At the r2SCAN level, zincblende SnTe shows an energy relative to the I4/mmm phase of 256.1 meV per atom.